Calculated properties

Within r²SCAN, Ta4Nb3 in P6/mmm is found to have an electronic DOS in a window of about ±0.4 eV centered on the Fermi energy of 0.910 states/eV per atom and a highest zone-center phonon frequency of the computed cell of 323.7 cm⁻¹.